rev-vdW-DF2 predicts that an ordered monolayer of the aminosilane C15H33NSi (O-H* + R-SiMe2(NMe2) → O-SiMe2R* + HNMe2, R = undec-10-enyl) on α-Al2O3(0001) hydroxylated to 15.3 bridge-bonded OH per nm² (2.04 molecules per nm², 2 per cell) (remark: not checked against measurements) has a monolayer formation energy per molecule from the uncoated substrate and the vapor (negative values favorable) of -1.00 eV and a monolayer formation energy per unit area from the uncoated surface and the gas (negative if favourable) of -2.0 eV/nm².
r²SCAN predicts that an ordered alloy with Cd on 1 of 16 Cu sites in Cu (Fm-3m) (neutral Cu15Cd cell of symmetry Im-3m, in tension along [110], other stresses relaxed) (remark: not checked against measurements; earlier instabilities weren't tested) has a tensile σ_ideal (first true-stress peak) of 4.33 GPa, an ε_eng at peak tensile stress of 6.2 % and a relative change in theoretical tensile strength σ_th vs. the pure host of -20.4 %.
r²SCAN with HSE06 band edges gives a Rh substitutional on Mg in cubic MgZn3Se4 (#215) (an ordered alloy, with the pure elements as reservoirs) (remark: not checked against measurements) an energy of defect formation with the Fermi level at the gap centre of 3.58 eV and an equilibrium charge state for a mid-gap Fermi level of 0.00 e.
r²SCAN predicts that an N atom (bonded to 6 Ti at 2.09 to 2.24 Å; 2.9 Å from the defect's centre; 4.4 Å into the electrode from the electrode's other outer plane) at O on N's site (4.4 Å into the electrode from the electrode's outer plane) in a stack of monoclinic HfO2(010) slab contacted on both sides by TiN(001), with a surplus of 7.5 O atoms nm⁻² (remark: one small model of the interface) has a ground-state net Bader charge on the nitrogen atom of -1.80 e.